First-principles data

With DFT (PBEsol), we obtain for the (010) surface plane of orthorhombic CaCl2 (Pnnm) (d_slab = 13.0 Å) (remark: doubtful: it includes the strain energy of another functional's geometry) an E_surf of 0.28 J/m2.
With DFT-LDA, we obtain for the (110) surface plane of CsCl-type MnPd (d_slab = 17.4 Å) (remark: not the ground state; doubtful: it includes the strain energy of another functional's geometry) an E_surf of 1.73 J/m2.
With PET-OMAD-S (machine-learned potential), we obtain for a 2D sheet of Nb4SSeTe6 an alloy formation energy referenced to the corresponding Nb2SeTe3 and Nb2STe3 sheets of 0.008 meV/atom.
Calculations on the (010) surface plane of AsGaInP (Pm) (d_slab = 18.3 Å) with DFT (PBE) (remark: doubtful: it includes the strain energy of another functional's geometry) yield an E_surf of 0.56 J/m2.
Calculations on NbSe16Ta2V (I422) with SevenNet-l3i5 (machine-learned potential) yield a highest phonon frequency at q = 0 for the cell used in the calculation of 217.8 cm-1 and a mixing enthalpy with respect to P422 TaNbSe8 and P422 TaVSe8 of 4.906 meV/atom.
Calculations on Ca3MgSe4 (Pm-3m) with SevenNet-0 (machine-learned potential) yield a formation enthalpy of -1.79 eV/atom.
With rev-vdW-DF2, we obtain for a 2D sheet of graphite (C) (P6_3/mmc) (3-layer stack) (remark: doubtful: differences from other cells or methods may come from unequal k-meshes, smearings or other settings) a cleavage energy of 0.44 J/m2.
Calculations on the (111) surface plane of LuMg3 (Pm-3m) (d_slab = 7.8 Å) with DFT-LDA yield a DOS near E_F (about ±0.2 eV) of 0.882 states/eV per atom.
Calculations on a neutral vacancy on the Al sublattice (V_Al) (site 4 of 7) in Al13Os4 (P-1) (34-site supercell, μ_Os at the Os-rich limit) with r2SCAN meta-GGA yield an E_form of 0.95 eV.
Calculations on a sheet of MnPTe3 with DFT (PBE) yield an average nearest-neighbor distance of 2.523 Å, a height difference Δz between the highest and lowest atoms of 3.543 Å, an a-axis length of 6.807 Å and a mean bond length at the Mn site for 6-fold coordination of 2.820 Å.
Calculations on the (010) surface plane of HfNTi (Cmmm) (d_slab = 11.3 Å) with DFT (PBE) yield an average nearest-neighbor distance of 2.135 Å, a slab thickness between the outermost nuclei of 10.41 Å and a smallest interatomic separation of 2.090 Å.
Calculations on the (10-10) surface plane of Cd5MgS5Se (P31m) (d_slab = 12.4 Å) with HSE06@PBE yield an ionisation energy of 6.74 eV.
With DFT-LDA, we obtain for MoSeTe (P-3m1) a reciprocal of the direction-averaged inverse hole effective mass of 1.173 m_e.
With MACE-MPA-0 (machine-learned potential), we obtain for AsSb6SiZr10 (P-31m) a bulk modulus B_0 of 127 GPa.
With MACE-MPA-0 (machine-learned potential), we obtain for Ni2Cu5 (C2/m) a formation enthalpy of 0.01 eV/atom.
Calculations on a neutral Al antisite on the Ir site (Al_Ir) in B2 AlIr (Pm-3m) (32-atom host supercell) with DFT (PBE) (remark: doubtful) yield a DOS near E_F (about ±0.4 eV) of 0.269 states/eV per atom.
Calculations on the (0001) surface plane of Fe3Sn (P6_3/mmc) (d_slab = 6.4 Å) with DFT (PBEsol) yield an E_surf of 1.68 J/m2.
With rVV10, we obtain for a P-for-Te substitution (P_Te) (next to 3 Mo) in MoTe4W (P-6m2) (1 out of 16) an a-axis length of 3.587 Å, a unit cell dimension c of 14.09 Å, an average bond length at the dopant site (3 nearest neighbors) of 2.421 Å and a relative change in mean atomic volume of -1.526 %.
With DFT (PBE), we obtain for MgRuN2 (R3m) a lowest q = 0 optical phonon frequency ν_opt (minus sign if imaginary) of 99.56 cm-1.
With rSCAN, we obtain for As substituting for Si (5-fold site) in LaIrSi3 (I4mm) (1 in 15) (remark: doubtful: it includes the strain energy of another functional's geometry) an energy of substitution of -0.16 eV.
With MACE-MPA-0 (machine-learned potential), we obtain for NiSiV (F-43m) a Voigt–Reuss–Hill shear modulus of 61.04 GPa, an E_Hill of 163.3 GPa, an elastic modulus C11 of 228.8 GPa, an elastic modulus C12 of 136.9 GPa and an elastic modulus C44 of 73.83 GPa.
Calculations on the (11-20) surface of Si2GeSn (P3m1) (4.1 Å film, hydrogen-capped) with DFT (PBEsol) yield a centre-to-centre vertical distance between the film's highest and lowest atoms other than hydrogen of 2.099 Å and a d_min (non-H atoms only) of 2.352 Å.
Calculations on the (11-20) surface plane of BiO3Y (P3m1) (d_slab = 7.5 Å) with DFT (PBEsol) yield an ionisation energy of 4.44 eV.
Calculations on a Ru-for-Co substitution (Ru_Co) in Al4CoNi3 (R-3m) (1 out of 4) with DFT (PBEsol) yield an a-axis length of 4.048 Å, a unit cell dimension c of 19.88 Å, an average bond length at the dopant site (8 nearest neighbors) of 2.515 Å and a relative change in mean atomic volume of 1.182 %.